Simulation summary

- orthorhombic Cd2BeO3 (Cmcm, orthorhombic): HSE06 hybrid DFT theoretical smallest direct band-gap energy Eg,dir 1.86 eV
- Li12SbAs3 (Pm-3m): HSE06 hybrid DFT theoretical VBM–CBM gap 1.51 eV